Computed values

We ran optB86b-vdW on a nanosheet of MoW₂S₃Se₃ (No. 8) (2 monolayers) and found that its theoretical band gap is 1.21 eV.
We ran GGA-PBEsol on the (112̄0) surface plane of ZnMgO₂ (No. 166) (film thickness 4.5 Å) and found that its average distance from each atom to its closest neighbor is 2.009 angstrom, its slab thickness d between the centres of the outermost atoms is 2.927 angstrom and its shortest nearest-neighbor distance is 1.990 angstrom.
When GeSb₂Te₄ (No. 166) is calculated with WC, the theoretical band gap is 0.00 eV.
We ran PBE+D3(BJ) on neutral V_Cu (site 3 of 3) in Cu₃CdO₄ (No. 156) (32-atom supercell, elemental reference states) (remark: doubtful: it includes the strain energy of another functional's geometry) and found that its E_f is 1.83 eV.